Computed values

compound; system; theory; remark; result
amorphous multicomponent oxide with In, Ga and Zn cations in a mole ratio of 2:1:1; "Ga atom (bonded to 5 O; to 4 O without the defect; 2.39 Å from the defect) at interstitial H (charge -1; as a hydroxyl; nearest metals Ga at 2.4 Å, Zn at 2.6 Å, Ga at 2.6 Å, Ga at 2.6 Å and In at 2.9 Å)"; DFT (r2SCAN); "such values missed their lab check; a learned potential made the glass; the structure isn't a minimum in HSE06; metals trap two of the electrons, and in HSE06 such forms are almost never as stable as charge +1; includes a lasting rearrangement of the glass"; "NQCC C_Q for Ga-71 22.3 MHz; EFG asymmetry parameter η 0.79"
amorphous multicomponent oxide with In, Ga and Zn cations in a mole ratio of 1:3:2; "Ga atom (with a share of the trapped electrons; neighbours O at 1.87, 1.89 and 1.94 Å; nearest metal Ga at 2.48 Å; 1.52 Å from the defect) at an O vacancy holding one H (charge -1; as H on metal; the missing O was bonded to 1 In and 2 Ga; nearest metals Ga at 1.5 Å, Ga at 1.7 Å, In at 2.7 Å, Zn at 3.1 Å and In at 3.5 Å)"; LAK on r2SCAN geometries; "such values missed their lab check; a learned potential made the glass; metals trap two of the electrons, and in HSE06 such forms are almost never as stable as charge +1"; "NQCC C_Q for Ga-71 27.6 MHz; EFG asymmetry parameter η 0.86"
amorphous multicomponent oxide with In, Ga and Zn cations in a mole ratio of 1:4:1; Ga atom (bonded to 4 O at 1.81 to 1.87 Å), melt-quench model no. 1, without defects; LAK on r2SCAN geometries; "such values missed their lab check; a learned potential made the glass"; NQCC C_Q for Ga-71 18.5 MHz
InGaZnO₄ quenched into the amorphous state at 3 K ps⁻¹; "Ga atom (bonded to 4 O; 3.71 Å from the defect) at an O vacancy holding one H (charge -1; as H on metal; the missing O was bonded to 2 In, 1 Ga and 1 Zn; nearest metals In at 1.3 Å, In at 2.1 Å, Ga at 2.3 Å, Zn at 2.7 Å and Ga at 3.4 Å)"; LAK on r2SCAN geometries; "such values missed their lab check; a learned potential made the glass; metals trap two of the electrons, and in HSE06 such forms are almost never as stable as charge +1"; NQCC C_Q for Ga-71 23.3 MHz